Simulation summary

Compound & Space group & System & Theory & Remark & Result \\
\hline
Co2NiSn2S2 & C2/m & +2% uniaxial strain along [001] & PBE & - & density of electronic states g(E) within roughly 0.2 eV on either side of the Fermi level 0.867 states/eV per atom; strain energy E$_{s}$ 2.354 meV per atom; uniaxial stress σ (positive in tension) 2.283 GPa \\
MoZn7 & Fm-3m & - & WC & - & density of electronic states g(E) within roughly 0.2 eV on either side of the Fermi level 0.298 states/eV per atom \\
ScZr3Si4 & Imm2 & +3% biaxial strain in the (001) plane, other dimensions held & LDA & - & density of electronic states g(E) within roughly 0.2 eV on either side of the Fermi level 0.508 states/eV per atom \\
ZrSnSe4 & - & sheet, on the lattice of ZrTiSe4 & PBE+SOC & - & density of electronic states g(E) within roughly 0.2 eV on either side of the Fermi level 0.180 states/eV per atom \\
PbTi$_{2}$ZrO$_{6}$ & No. 123 & - & PBEsol & - & density of electronic states g(E) within roughly 0.2 eV on either side of the Fermi level 0.706 states/eV per atom; spin polarization near E$_{F}$ 10.07 %; maximum atom-resolved spin moment 0.140 μ_B \\
WGe$_{2}$ & No. 139 & - & PBE & - & density of electronic states g(E) within roughly 0.2 eV on either side of the Fermi level 0.276 states/eV per atom; mean Fermi velocity ⟨v$_{F}$⟩ 4.633 10⁵ m/s \\
Fe$_{4}$Co$_{3}$Ni & No. 25 & +2% (010) biaxial strain & PBEsol & - & density of electronic states g(E) within roughly 0.2 eV on either side of the Fermi level 1.079 states/eV per atom; spin polarization near E$_{F}$ -61.54 %; maximum atom-resolved spin moment 2.556 μ_B; average in-plane normal stress (+ tensile, − compressive) 7.634 GPa \\
B20 NiSi & No. 198 & ε_[001] = +2.4%, uniaxial & PBE & - & density of electronic states g(E) within roughly 0.2 eV on either side of the Fermi level 0.322 states/eV per atom \\
RuRh & No. 166 & - & LDA & - & density of electronic states g(E) within roughly 0.2 eV on either side of the Fermi level 0.994 states/eV per atom; mean Fermi velocity ⟨v$_{F}$⟩ 6.274 10⁵ m/s \\
NbSi & No. 65 & - & r2SCAN & - & density of electronic states g(E) within roughly 0.2 eV on either side of the Fermi level 0.477 states/eV per atom; mean Fermi velocity ⟨v$_{F}$⟩ 7.912 10⁵ m/s \\
Hg$_{2}$SnSe$_{2}$Te & No. 139 & - & PBE & - & density of electronic states g(E) within roughly 0.2 eV on either side of the Fermi level 0.288 states/eV per atom \\
CrMnB$_{8}$ & No. 10 & - & LDA & - & density of electronic states g(E) within roughly 0.2 eV on either side of the Fermi level 0.276 states/eV per atom; spin polarization near E$_{F}$ 26.02 %; maximum atom-resolved spin moment 0.355 μ_B \\
CdCuO2 & P4/mmm & - & r2SCAN & - & density of electronic states g(E) within roughly 0.2 eV on either side of the Fermi level 0.185 states/eV per atom; mean Fermi velocity ⟨v$_{F}$⟩ 6.401 10⁵ m/s \\
BiSb & No. 216 & - & PBE+D4 & - & density of electronic states g(E) within roughly 0.2 eV on either side of the Fermi level 0.493 states/eV per atom; mean Fermi velocity ⟨v$_{F}$⟩ 5.576 10⁵ m/s; relative energy vs. the P2/m polymorph 359.1 meV per atom \\
TiTaO$_{4}$ & No. 115 & - & PBEsol & - & density of electronic states g(E) within roughly 0.2 eV on either side of the Fermi level 0.736 states/eV per atom; spin polarization near E$_{F}$ 81.32 %; maximum atom-resolved spin moment 0.522 μ_B \\
Ta$_{2}$W$_{2}$MoN$_{5}$ & No. 5 & - & PBE & - & density of electronic states g(E) within roughly 0.2 eV on either side of the Fermi level 0.412 states/eV per atom \\
ZrS & No. 129 & - & LDA & - & density of electronic states g(E) within roughly 0.2 eV on either side of the Fermi level 0.651 states/eV per atom \\
wurtzite GaBi & - & P = 2 GPa & LAK & - & density of electronic states g(E) within roughly 0.2 eV on either side of the Fermi level 0.041 states/eV per atom \\
ordered HgTe$_{0.5}$S$_{0.5}$ & No. 123 & lattice fixed to that of Pb$_{2}$TeS & PBEsol & - & density of electronic states g(E) within roughly 0.2 eV on either side of the Fermi level 0.662 states/eV per atom; mean Fermi velocity ⟨v$_{F}$⟩ 4.755 10⁵ m/s \\
PtCoO$_{2}$ & No. 166 & ε_[11-20] = -3%, uniaxial & PBEsol & - & density of electronic states g(E) within roughly 0.2 eV on either side of the Fermi level 0.215 states/eV per atom; uniaxial stress σ (positive in tension) -9.438 GPa \\
Ge7C & Amm2 & - & r2SCAN+SOC & - & density of electronic states g(E) within roughly 0.2 eV on either side of the Fermi level 0.093 states/eV per atom \\
KVAs & No. 129 & - & PBE & - & density of electronic states g(E) within roughly 0.2 eV on either side of the Fermi level 0.870 states/eV per atom \\
ordered Hf$_{0.5}$Zr$_{0.5}$N & No. 187 & ε_[1-100] = +0.5%, uniaxial & AM05 & - & density of electronic states g(E) within roughly 0.2 eV on either side of the Fermi level 0.268 states/eV per atom \\
Mo$_{3}$Si & No. 223 & lattice fixed to that of Cr$_{3}$Si & TPSS & doubtful & density of electronic states g(E) within roughly 0.2 eV on either side of the Fermi level 0.399 states/eV per atom \\
osbornite (TiN) & - & ε_[110] = -1%, uniaxial & PBEsol & - & density of electronic states g(E) within roughly 0.2 eV on either side of the Fermi level 0.401 states/eV per atom; mean Fermi velocity ⟨v$_{F}$⟩ 7.324 10⁵ m/s; strain energy E$_{s}$ 1.331 meV per atom; uniaxial stress σ (positive in tension) -4.658 GPa \\
Cu3Sn & P63/mmc & +3% uniaxial strain along [1-100], other dimensions held & LDA & - & density of electronic states g(E) within roughly 0.2 eV on either side of the Fermi level 0.286 states/eV per atom \\
WVGeSi$_{3}$ & No. 8 & - & r2SCAN & - & density of electronic states g(E) within roughly 0.2 eV on either side of the Fermi level 0.313 states/eV per atom \\
Pt3Pd3GeSi2 & Amm2 & -2.4% biaxial strain in the (001) plane & rSCAN & - & density of electronic states g(E) within roughly 0.2 eV on either side of the Fermi level 0.193 states/eV per atom; strain energy E$_{s}$ 7.688 meV per atom; average in-plane normal stress (+ tensile, − compressive) -3.417 GPa \\
Hf$_{4}$Ta$_{3}$ & No. 44 & P = 6 GPa & AM05 & - & density of electronic states g(E) within roughly 0.2 eV on either side of the Fermi level 1.257 states/eV per atom \\
TiPd$_{4}$AlI$_{2}$ & No. 44 & +2.4% (001) biaxial strain, out-of-plane dimension fixed & LDA & - & density of electronic states g(E) within roughly 0.2 eV on either side of the Fermi level 0.710 states/eV per atom \\
Fe$_{4}$Co & No. 69 & ε_[010] = +2%, uniaxial & PBE & doubtful & density of electronic states g(E) within roughly 0.2 eV on either side of the Fermi level 0.803 states/eV per atom \\
Ti$_{4}$VCN$_{4}$ & No. 71 & -1.5% (001) biaxial strain & LAK & - & density of electronic states g(E) within roughly 0.2 eV on either side of the Fermi level 0.427 states/eV per atom \\